First-principles data

Calculations on As1 Ga2 Mg4 N8 P1 [Pm, No. 6] with LDA yield a mixing energy relative to Mg2GaPN4 and Mg2GaAsN4 in the Pmn21 structure of 4.896 meV/atom.